First-principles data

Q: What does PBEsol give for the (10-10) face of CaMgCu (P-62m) (19.5 Å thick film)?
A: The surface energy σ is 0.9 J m⁻².